Simulation summary

O penetration into CoSi2(110) (Co/Si termination), weakest-bound O_ads of 4 per cell (4.9 atoms nm⁻²), starting in the first 2.15 Å below the surface and ending 2.15–4.3 Å below it, both at minimum-energy sites, coadsorbates staying on the surface; rev-vdW-DF2 (remark: not checked against measurements; a whole plane shifted sideways, so it may depend on the slab's size; not the effective barrier, as the route passes a lower minimum that would trap the atom); transition-state energy relative to the initial state, excluding zero-point energy: 0.61 eV
inward diffusion of P at the Si-terminated C49-TiSi2(021) surface, axes a < c < b, 1.2 P atoms/nm², from its most stable site up to 2.37 Å deep to that 2.37 to 4.73 Å deep; RPBE on rescaled rev-vdW-DF2 geometries (remark: not checked against measurements; the real surface would probably be partly covered by its own adatoms; a host atom moved far off its site; metastable, as a structure with a displaced host atom lies over 1 eV lower; the saddle leads to a state with a displaced host atom; not the effective barrier, as the route passes a lower minimum that would trap the atom); transition-state energy relative to the initial state, excluding zero-point energy: 1.88 eV
outdiffusion of atomic chlorine at the aluminum/nickel-terminated NiAl(110) surface, 1.4 chlorine atoms per square nanometre, from its most stable site 2.15 to 4.3 Å down to its most stable site on the surface; r2SCAN+rVV10 on rescaled rev-vdW-DF2 geometries (remark: not checked against measurements; the saddle leads to a state with a displaced host atom; not the effective barrier, as the route passes a lower minimum that would trap the atom); transition-state energy relative to the initial state, excluding zero-point energy: 0.14 eV